Simulation summary

According to LDA, the (001) surface of Mn3P (space group Cmcm) (8.6 Å film) (remark: not the ground state; doubtful) has a density of states within about 0.2 eV of the Fermi level of 1.092 states/eV per atom, a spin polarisation near the Fermi level of -12.61 % and a largest spin moment on one atom of 3.485 μB.

According to HSE06, Cu₂CdGeSeTe₃ (space group Cm, #8) has a calculated band gap of 0.7 eV.

According to r²SCAN, the (100) surface of AgPSe (space group Pnma) (6.1 Å film) has a calculated band gap of 0.0 eV.

At the PET-MAD-S 1.6 (machine-learned potential) level, TiIr₂Ga (space group I4/mmm, #139) shows a bulk modulus of 219 GPa.

At the PBEsol level, the AgCu₉(010) surface (space group C2/m, #12) (thickness t = 7.2 Å) (remark: doubtful) shows a density of states within about 0.2 eV of the Fermi level of 0.321 states/eV per atom.

According to r²SCAN, the Pb(Ge) defect (site 3 of 3) in ordered RhGe₀.₇₅Si₀.₂₅ (space group Pm, #6) (site fraction 1/12) has a lattice constant a of 5.659 Å, a lattice constant b of 3.315 Å, a lattice constant c of 6.434 Å, a mean distance from the doped site to its 8 nearest neighbours of 2.780 Å and a change in volume per atom of 2.531 %.

According to r2SCAN+D3(BJ)-ATM+SOC, the (11-20) surface of LaIrZn (space group P-6m2) (6.5 Å film) has a density of states within about 0.2 eV of the Fermi level of 0.482 states/eV per atom.

At the GAM level, a (11-20) surface slab of PdNi (t ≈ 8 Å, outermost Pd atoms replaced with Pt) shows a work function of 4.9 eV.

According to HSE06, the neutral Si(B) defect (9-fold site) in Fe₆B₂Si (space group Immm, #71) (36-site supercell) has a density of states within about 0.4 eV of the Fermi level of 0.360 states/eV per atom, a spin polarisation near the Fermi level of -34.48 %, a net spin moment of the cell of 58.42 μB and a largest spin moment on one atom of 2.753 μB.

At the rMS-RPBEl level, CoNi₅Al₉ (space group R3, #146) (remark: doubtful: it includes the strain energy of another functional's geometry) shows an energy of mixing from Co2Al3 and Ni2Al3 in the P-3m1 structure of -5.043 meV/atom.

According to LDA, the (110) surface of SiGe (space group Fmmm) (12.7 Å film, hydrogen-capped) has an electron affinity of 4.0 eV.

At the r2SCAN+D3(BJ) level, a two-dimensional (2D) nanosheet of ordered AuBr₀.₅I₀.₅ (space group P4₂cm, #101) (1-layer-thick film) (remark: doubtful) shows an electron affinity of 2.9 eV.

According to PBEsol, the neutral Vac(H) defect in a sheet of H₃OBr (35-site supercell) (remark: doubtful) has an electron affinity of 6.5 eV.

According to r²SCAN, the YbNi₂Ge₂(100) surface (space group I4/mmm, #139) (thickness t = 6.0 Å) has a mean distance to the nearest neighbour of 2.421 Å, a distance between the film's outermost nuclei of 4.267 Å and a shortest distance between two atoms of 2.234 Å.

At the WC level, the neutral Vac(Ti) defect in TiPdZn₂ (space group F-43m, #216) (vs. pure elements, 32 atoms/cell) (remark: doubtful: it includes the strain energy of another functional's geometry) shows a defect formation energy of 1.6 eV.

At the vdW-DF-C09 level, Y₄IrAg₃ (space group P4/mmm, #123) (remark: doubtful: it includes the strain energy of another functional's geometry) shows an energy of formation of -0.5 eV/atom.

According to HISS, Mg₈MnNi₁₅ (space group R-3m, #166) (remark: doubtful) has a spin polarisation near the Fermi level of 12.48 %.

According to PBEsol, the neutral Vac(Br) defect (4-fold site) in Li₂FeBr₄ (space group Cmmm, #65) (28-site supercell) has a calculated gap between filled and empty levels of 0.000 eV.

At the HSE06+D3(BJ) level, Sc substituting for Zr in Hf2ZrS4Se2 (space group P1) (1 in 4) shows a substitution energy of 0.5 eV.

At the r²SCAN level, the neutral Vac(In) defect (next to 3 Gd and 6 Mg) in MgGdIn (space group P-62m, #189) (27-site supercell) shows a net spin moment of the cell of 65.88 μB and a largest spin moment on one atom of 6.922 μB.

According to PBEsol, the neutral Va(V) defect in VWCr₂ (space group P4/mmm, #123) (vs. pure elements, 32 atoms/cell) has a defect formation energy of 4.6 eV.

At the LDA level, the B2 YAl(110) surface (thickness t = 10.1 Å) shows a density of states within about 0.2 eV of the Fermi level of 0.627 states/eV per atom.

At the GAM level, a (100) surface slab of In₈Al (t ≈ 10 Å, outermost In atoms replaced with Cd) (remark: doubtful) shows a work function of 3.8 eV.

At the HSEsol level, Ag₄Si (space group P-42₁c, #114) shows a density of states within about 0.2 eV of the Fermi level of 0.066 states/eV per atom.

According to PBEsol, the neutral Bᵢ defect in Pt₇Cu₂ (space group P-31m, #162) (27-site supercell) has a density of states within about 0.4 eV of the Fermi level of 0.938 states/eV per atom.

According to r²SCAN, the Ta(V) defect in VW₂Si₆ (space group I4/mmm, #139) (site fraction 1/4) has a density of states within about 0.4 eV of the Fermi level of 0.227 states/eV per atom.

According to PBEsol, La4Ir4ZnPd3 (space group P2/m) has a bulk modulus of 149 GPa.

According to SevenNet-l3i5 (machine-learned potential), YNi4Ga2Al (space group R-3m) (remark: without LO-TO splitting) has a top optical phonon of 375 cm-1.

According to PBEsol, the Sb(Bi) defect in Sc₄BiSe₂ (space group P2₁/m, #11) (site fraction 1/4) has a density of states within about 0.4 eV of the Fermi level of 0.657 states/eV per atom.

At the HSEsol level, SnGe₈Si₃ (space group Cm, #8) shows a calculated widest gap near the Fermi level of 0.632 eV and a calculated gap between filled and empty levels of 0.632 eV.

According to r2SCAN+SOC, PdAu2Sn4 (space group C2/m) has a density of states within about 0.2 eV of the Fermi level of 0.331 states/eV per atom.

At the r²SCAN level, Mg₂VO₃ (space group Immm, #71) shows a largest spin moment on one atom of 2.283 μB.